DFT results

Within LAK on r2SCAN geometries, an O atom (bonded to 3 In and 1 Ga; 2.76 Å from the defect) at an O vacancy holding two H (charge +2; as one H on metal and a hydroxyl; the missing O was bonded to 1 In and 2 Ga; nearest metals Ga at 2.0 Å, Ga at 2.1 Å, In at 2.4 Å, In at 3.0 Å and Ga at 3.7 Å) in indium gallium oxide (amorphous, 2 In per 1 Ga) (remark: such values missed their lab check; a learned potential made the glass) is found to have a quadrupole coupling C_Q of ¹⁷O of -2.80 MHz. An O atom (bonded to 1 In, 2 Ga and 1 Zn; 2.44 Å from the defect) at interstitial H (charge -1; as a hydroxyl; nearest metals In at 2.4 Å, Ga at 2.5 Å, Ga at 2.7 Å, In at 2.8 Å and In at 2.8 Å) in amorphous multicomponent oxide with In, Ga and Zn cations in a mole ratio of 1:4:1 was studied in LAK on r2SCAN geometries (remark: such values missed their lab check; a learned potential made the glass; metals trap two of the electrons, and in HSE06 such forms are almost never as stable as charge +1; includes a lasting rearrangement of the glass), where its quadrupole coupling C_Q of ¹⁷O equals -4.54 MHz. Within HSE06 on r2SCAN geometries, an O atom (bonded to 3 Ga at 1.86 to 1.92 Å) (the higher in coupling of 2 such) in gallium zinc oxide (amorphous, 5 Ga per 1 Zn) (quenched structure 3, no defects) (remark: such values missed their lab check; a learned potential made the glass) is found to have a quadrupole coupling C_Q of ¹⁷O of 5.45 MHz. Within r2SCAN meta-GGA, an O atom (bonded to 3 In; 3.07 Å from the defect) at an O vacancy holding one H (charge -1; as H on metal; the missing O was bonded to 2 In and 1 Ga; nearest metals In at 2.0 Å, Ga at 2.2 Å, In at 2.3 Å, In at 3.4 Å and Ga at 3.6 Å) in amorphous multicomponent oxide with In, Ga and Zn cations in a mole ratio of 3:1:1 (remark: such values missed their lab check; a learned potential made the glass; metals trap two of the electrons, and in HSE06 such forms are almost never as stable as charge +1) is found to have a quadrupole coupling C_Q of ¹⁷O of 4.41 MHz and a field-gradient asymmetry η of 0.21. An O atom (bonded to 4 In; 2.95 Å from the defect) at interstitial H (charge -1; as H on metal; nearest metals In at 1.8 Å, In at 1.9 Å, Zn at 2.6 Å, In at 3.2 Å and Zn at 3.5 Å) in indium zinc oxide (amorphous, 2 In per 1 Zn) was studied in r2SCAN meta-GGA (remark: such values missed their lab check; a learned potential made the glass; usually not the lowest form at this charge), where its quadrupole coupling C_Q of ¹⁷O equals 1.43 MHz and its field-gradient asymmetry η equals 0.70. Within r2SCAN meta-GGA, an O atom (bonded to 2 In and 1 Ga; 3.17 Å from the defect) at an O vacancy (charge +2; the missing O was bonded to 3 In and 1 Ga; nearest metals In at 2.3 Å, In at 2.4 Å, Ga at 2.4 Å, In at 2.5 Å and Ga at 3.7 Å) in amorphous multicomponent oxide with In, Ga and Zn cations in a mole ratio of 3:2:1 (remark: such values missed their lab check; a learned potential made the glass) is found to have a quadrupole coupling C_Q of ¹⁷O of 5.23 MHz and a field-gradient asymmetry η of 0.77. Within LAK on r2SCAN geometries, an O atom (bonded to 2 Ga and 1 Zn; 3.28 Å from the defect) at interstitial H (charge -1; as H on metal; nearest metals Zn at 1.6 Å, Zn at 2.0 Å, Zn at 2.7 Å, Zn at 2.9 Å and Zn at 3.0 Å) in gallium zinc oxide (amorphous, 1 Ga per 2 Zn) (remark: such values missed their lab check; a learned potential made the glass; usually not the lowest form at this charge; includes a lasting rearrangement of the glass) is found to have a quadrupole coupling C_Q of ¹⁷O of 5.17 MHz. An O atom (bonded to 1 In and 2 Ga; to 2 In and 2 Ga without the defect; 1.89 Å from the defect) at interstitial H (charge -1; as a hydroxyl; nearest metals Ga at 2.3 Å, Ga at 2.4 Å, Ga at 2.6 Å, Ga at 3.0 Å and In at 3.3 Å) in amorphous In-Ga oxide (In:Ga = 1:2) was studied in HSE06 on r2SCAN geometries (remark: such values missed their lab check; a learned potential made the glass; metals trap two of the electrons, and in HSE06 such forms are almost never as stable as charge +1), where its quadrupole coupling C_Q of ¹⁷O equals 5.51 MHz. An O atom (bonded to 4 Zn; 2.97 Å from the defect) at an O vacancy holding one H (charge +1; as H on metal; the missing O was bonded to 1 In and 2 Zn; nearest metals Zn at 1.8 Å, In at 2.0 Å, Zn at 2.6 Å, Zn at 3.4 Å and Zn at 3.4 Å) in amorphous In-Ga-Zn oxide (In:Ga:Zn = 2:1:3) was studied in r2SCAN meta-GGA (remark: such values missed their lab check; a learned potential made the glass), where its quadrupole coupling C_Q of ¹⁷O equals 1.76 MHz and its field-gradient asymmetry η equals 0.30. Within LAK on r2SCAN geometries, an O atom (bonded to 3 Zn; 3.06 Å from the defect) at an O vacancy (charge +2; the missing O was bonded to 1 In and 3 Zn; nearest metals Zn at 2.0 Å, Zn at 2.0 Å, In at 2.4 Å, Zn at 2.5 Å and Zn at 2.9 Å) in amorphous multicomponent oxide with In, Ga and Zn cations in a mole ratio of 1:3:6 (remark: such values missed their lab check; a learned potential made the glass) is found to have a quadrupole coupling C_Q of ¹⁷O of 3.44 MHz. An O atom (bonded to 3 In and 1 Ga at 2.04 to 2.21 Å) in amorphous In-Ga oxide (In:Ga = 3:1) (defect-free, quenched sample 6) was studied in HSE06 on r2SCAN geometries (remark: such values missed their lab check; a learned potential made the glass), where its quadrupole coupling C_Q of ¹⁷O equals 1.94 MHz. Within r2SCAN meta-GGA, an O atom (bonded to 1 In, 1 Ga and 2 Zn; 2.13 Å from the defect) at interstitial H (charge -1; as a hydroxyl; nearest metals Ga at 2.4 Å, Ga at 2.4 Å, Zn at 2.6 Å, Ga at 3.2 Å and Ga at 3.3 Å) in amorphous InGaZnO4 (cooled at 3 K/ps) (remark: such values missed their lab check; a learned potential made the glass; it may ionize in a larger cell; metals trap two of the electrons, and in HSE06 such forms are almost never as stable as charge +1) is found to have a quadrupole coupling C_Q of ¹⁷O of 2.31 MHz and a field-gradient asymmetry η of 0.84. An O atom (bonded to 2 In and 2 Ga; 2.77 Å from the defect) at interstitial H (charge -1; as H on metal; nearest metals Ga at 1.6 Å, Ga at 2.1 Å, In at 2.9 Å, Ga at 3.0 Å and Ga at 3.0 Å) in indium gallium oxide (amorphous, 1 In per 5 Ga) was studied in HSE06 on r2SCAN geometries (remark: such values missed their lab check; a learned potential made the glass; usually not the lowest form at this charge), where its quadrupole coupling C_Q of ¹⁷O equals -2.13 MHz. Within HSE06 on r2SCAN geometries, an O atom (bonded to 2 In and 2 Zn; 2.96 Å from the defect) at an O vacancy holding one H (charge -1; as H on metal; the missing O was bonded to 4 Zn; nearest metals Zn at 1.7 Å, Zn at 1.7 Å, Zn at 1.9 Å, Zn at 2.3 Å and Zn at 3.2 Å) in indium zinc oxide (amorphous, 1 In per 2 Zn) (remark: such values missed their lab check; a learned potential made the glass; it may ionize in a larger cell; metals trap two of the electrons, and in HSE06 such forms are almost never as stable as charge +1) is found to have a quadrupole coupling C_Q of ¹⁷O of -2.99 MHz. Within LAK on r2SCAN geometries, an O atom (bonded to 3 Ga; 3.78 Å from the defect) at an O vacancy (charge 0; the missing O was bonded to 3 Ga; nearest metals Ga at 1.4 Å, Ga at 1.5 Å, Ga at 2.3 Å, Ga at 3.3 Å and Ga at 3.3 Å) in Ga₂O₃ (amorphous) (remark: such values missed their lab check; a learned potential made the glass) is found to have a quadrupole coupling C_Q of ¹⁷O of 4.36 MHz. Within r2SCAN meta-GGA, an O atom (bonded to 1 In, 2 Ga and 1 Zn at 1.88 to 2.42 Å) in amorphous In-Ga-Zn oxide (In:Ga:Zn = 2:3:1) (defect-free, quenched sample 3) (remark: such values missed their lab check; a learned potential made the glass) is found to have a quadrupole coupling C_Q of ¹⁷O of 3.51 MHz and a field-gradient asymmetry η of 0.73. Within r2SCAN meta-GGA, an O atom (bonded to 2 In and 1 Ga at 1.84 to 2.21 Å) in amorphous multicomponent oxide with In, Ga and Zn cations in a mole ratio of 5:1:6 (quenched structure 7, no defects) (remark: such values missed their lab check; a learned potential made the glass) is found to have a quadrupole coupling C_Q of ¹⁷O of -5.55 MHz and a field-gradient asymmetry η of 0.87. Within LAK on r2SCAN geometries, an O atom (bonded to 3 Ga; 3.00 Å from the defect) at interstitial H (charge -1; as a hydroxyl; nearest metals Ga at 2.4 Å, Ga at 2.6 Å, Ga at 2.8 Å, Ga at 2.9 Å and Ga at 3.1 Å) in gallium zinc oxide (amorphous, 2 Ga per 1 Zn) (remark: such values missed their lab check; a learned potential made the glass; metals trap two of the electrons) is found to have a quadrupole coupling C_Q of ¹⁷O of 5.44 MHz. Within HSE06 on r2SCAN geometries, an O atom (bonded to 1 Ga and 3 Zn; 2.71 Å from the defect) at an O vacancy holding one H (charge +1; as H on metal; the missing O was bonded to 1 Ga and 2 Zn; nearest metals Zn at 1.7 Å, Zn at 1.9 Å, Ga at 2.4 Å, Zn at 2.8 Å and Zn at 2.8 Å) in gallium zinc oxide (amorphous, 1 Ga per 5 Zn) (remark: such values missed their lab check; a learned potential made the glass) is found to have a quadrupole coupling C_Q of ¹⁷O of -3.08 MHz. An O atom (bonded to 2 In, 1 Ga and 1 Zn; to 3 In, 1 Ga and 1 Zn without the defect; 2.70 Å from the defect) at an O vacancy holding two H (charge 0; as two H on metals; the missing O was bonded to 1 In, 2 Ga and 1 Zn; nearest metals Ga at 1.7 Å, Zn at 1.8 Å, In at 2.2 Å, Ga at 3.1 Å and In at 3.7 Å) in amorphous multicomponent oxide with In, Ga and Zn cations in a mole ratio of 2:1:1 was studied in LAK on r2SCAN geometries (remark: such values missed their lab check; a learned potential made the glass), where its quadrupole coupling C_Q of ¹⁷O equals 2.90 MHz. An O atom (bonded to 2 In and 1 Ga; 2.76 Å from the defect) at an O vacancy with one H 2.9 Å away (charge -1; as H on metal; the missing O was bonded to 2 Ga and 1 Zn; the metals nearest to the vacant site are In at 2.1 Å, In at 2.1 Å, Zn at 2.2 Å, Zn at 3.3 Å and Ga at 3.4 Å) in amorphous multicomponent oxide with In, Ga and Zn cations in a mole ratio of 2:1:2 was studied in LAK on r2SCAN geometries (remark: such values missed their lab check; a learned potential made the glass; it may ionize in a larger cell; metals trap two of the electrons, and in HSE06 such forms are almost never as stable as charge +1; includes a lasting rearrangement of the glass), where its quadrupole coupling C_Q of ¹⁷O equals 5.50 MHz. Within HSE06 on r2SCAN geometries, an O atom (bonded to 3 In; 2.33 Å from the defect) at an O vacancy with one H 2.8 Å away (charge -1; as H on metal; the missing O was bonded to 3 In; the metals nearest to the vacant site are In at 1.5 Å, In at 1.9 Å, In at 2.3 Å, In at 2.8 Å and In at 3.4 Å) in indium zinc oxide (amorphous, 5 In per 1 Zn) (remark: such values missed their lab check; a learned potential made the glass; metals trap two of the electrons, and in HSE06 such forms are almost never as stable as charge +1) is found to have a quadrupole coupling C_Q of ¹⁷O of 5.66 MHz. An O atom (bonded to 3 In; 3.88 Å from the defect) at interstitial H (charge -1; as a hydroxyl; nearest metals In at 2.3 Å, In at 2.6 Å, In at 2.7 Å, In at 2.9 Å and In at 3.0 Å) in In₂O₃ (amorphous) was studied in LAK on r2SCAN geometries (remark: such values missed their lab check; a learned potential made the glass; metals trap two of the electrons, and in HSE06 such forms are almost never as stable as charge +1; includes a lasting rearrangement of the glass; the sign means little, as η is near 1), where its quadrupole coupling C_Q of ¹⁷O equals 3.59 MHz. An O atom (bonded to 1 In and 3 Zn; 2.86 Å from the defect) at an O vacancy (charge +2; the missing O was bonded to 4 In; nearest metals In at 2.6 Å, In at 2.7 Å, In at 2.7 Å, In at 2.8 Å and Zn at 3.4 Å) in indium zinc oxide (amorphous, 1 In per 1 Zn) was studied in r2SCAN meta-GGA (remark: such values missed their lab check; a learned potential made the glass; includes a lasting rearrangement of the glass), where its quadrupole coupling C_Q of ¹⁷O equals -4.10 MHz and its field-gradient asymmetry η equals 0.27.